Q: What does B3LYP-D4/C-PCM give for the second intermediate in the aqueous cleavage of the Si-O bond of Si(NH2)(OH)2-OSiH3 (a cluster model of silicon oxynitride) by HF with HCl (3 further explicit waters, etchant at 1 mol/L, its parts already together, associative path; at this point: adduct)?
A: The Si-O distance (bond to the leaving group) is 1.861 Å, the Si-F distance (new bond) is 1.634 Å and the angle between the new bond and the bond to the leaving group is 87 degrees.

Q: What does B3LYP-D4/C-PCM give for the first intermediate in the aqueous cleavage of the Si-O bond of Si(OH)3-OB(OH)3⁻ (a cluster model of borosilicate glass) by HF with H3PO4 (3 further explicit waters, etchant at 1 mol/L, its parts already together, associative path; at this point: adduct)?
A: The Si-O distance (bond to the leaving group) is 1.722 Å, the Si-F distance (new bond) is 1.747 Å and the angle between the new bond and the bond to the leaving group is 177 degrees.

Q: What does B3LYP-D4/C-PCM give for the intermediate in the aqueous cleavage of the Si-O bond of SiF2-O in the ring SiF2O(SiH2O) (a cluster model of strained SiO2) by HF with H3O⁺ (3 further explicit waters, etchant at 1 mol/L, its parts already together, associative path; at this point: adduct)?
A: The Si-O distance (bond to the leaving group) is 1.933 Å.

Task: estimate the B3LYP-D4/C-PCM result for the second intermediate in the aqueous cleavage of the Si-O bond of Si(OH)F2-OH by HF with HCl (3 further explicit waters, etchant at 1 mol/L, its parts already together, associative path; at this point: adduct).
Answer: Si-O distance (bond to the leaving group) 1.846 Å

Task: estimate the B3LYP-D4/C-PCM result for the second intermediate in the aqueous cleavage of the Si-O bond of SiF3-OGa(OH)2(H2O) (a cluster model of a silicate of Ga) by HF with H3O⁺ (3 further explicit waters, etchant at 1 mol/L, its parts already together, associative path; at this point: adduct).
Answer: Si-O distance (bond to the leaving group) 1.693 Å

Q: What does ωB97X-D3(BJ) give for the transition state of the gas-phase ligand exchange Rh(C2H4)2(acac) + SiH3N(CH3)2 → Rh(N(CH3)2)(C2H4)2 + SiH3OC(CH3)(CHC(CH3)(O)) (singlet path, step 1 of 2; acac: acetylacetonate)?
A: The Si-O distance (bond that the reaction forms) is 1.83 Å and the Si-O Mayer bond order (bond that the reaction forms) is 0.66.

Q: What does B3LYP-D4/C-PCM give for the second transition state for Si–O bond cleavage in Si(OH)3-OSi(OH)3 (SiO2 cluster model) by HF in aqueous solution (4 further explicit waters, etchant at 1 mol/L, associative path; at this point: H transfer)?
A: The Si-O distance (bond to the leaving group) is 1.884 Å and the magnitude of the imaginary frequency is 252 cm-1.

Q: What does B3LYP-D4/C-PCM give for the fifth transition state in the aqueous cleavage of the Si-O bond of SiF3-OSiH3 (a cluster model of SiO2) by H3PO4 (4 further explicit waters, etchant at 1 mol/L, associative path; at this point: Si-O breaks)?
A: The Si-O distance (bond to the leaving group) is 2.229 Å and the magnitude of the imaginary frequency is 59 cm-1.

Task: estimate the B3LYP-D4/C-PCM result for the first transition state in the aqueous cleavage of the Si-O bond of Si(CH3)(OH)2-OSiH3 (a cluster model of a low-k organosilicate) by water (helped by acetic acid) (3 further explicit waters, etchant at 1 mol/L, associative path; at this point: Si-O forms).
Answer: Si-O distance (bond to the leaving group) 1.728 Å, magnitude of the imaginary frequency 107 cm-1, Si-O distance (forming bond) 2.302 Å and angle between the forming bond and the bond to the leaving group 175 degrees

Task: estimate the ωB97X-D3(BJ) result for SiH2Cl2 + CH3CH2OH → SiH2ClOCH2CH3 + HCl (gas-phase protonolysis).
Answer: Si-O distance (new bond in the first product) 1.63 Å, Si-O Mayer bond order (new bond in the first product) 1.20, Hirshfeld charge on the Si in the first product 0.40 e, H-Cl distance (new bond in the second product) 1.28 Å and H-Cl Mayer bond order (new bond in the second product) 0.99